DFT results

| formula | space group | theory | remark | formation energy [eV/atom] |
|---|---|---|---|---|
| InGaO2 | P3m1 | MACE-MPA-0 (machine-learned potential) | doubtful: it includes the strain energy of another functional's geometry | -1.41 |